Calculated properties

Compound, Symmetry, Method, Remark, Result
beta-triboron silicide, -, r2SCAN+rVV10//rev-vdW-DF2, not checked against measurements, enthalpy of formation at 298 K (harmonic approximation) -0.044 eV/atom
HfP2, Pnma, RPBE//rev-vdW-DF2, not checked against measurements, enthalpy of formation at 298 K from solid Hf and black phosphorus (harmonic approximation) -0.911 eV/atom
CuBr2, C2/m, r2SCAN+rVV10//rev-vdW-DF2, not checked against measurements; has imaginary modes; open d shells are described poorly without a U, "Δ_fH at T = 298 K, harmonic, referenced to Cu(s) + Br2(g) at p(Br2) = 1 bar -0.607 eV/atom"
orthorhombic niobium hemicarbide (Nb2C), Pnma, optB88-vdW//rev-vdW-DF2, not checked against measurements, enthalpy of formation at 298 K (harmonic approximation) -0.543 eV/atom